Simulation summary

[r²SCAN shifted to the HSE06 gap] GeNb(PO4)3 (R3c, no. 161): n∞ = 1.73, high-frequency relative permittivity = 3.00, n at 589 nm = 1.76, optical anisotropy Δn in the long-wavelength limit = 0.021, refractive-index anisotropy at 589 nm = 0.024, νd = 31
[r²SCAN+rVV10 shifted to the HSE06 gap] KNa2AgCl4 (Cmcm, no. 63): n∞ = 1.66, high-frequency relative permittivity = 2.74, n at 589 nm = 1.68, optical anisotropy Δn in the long-wavelength limit = 0.015, refractive-index anisotropy at 589 nm = 0.016, νd = 41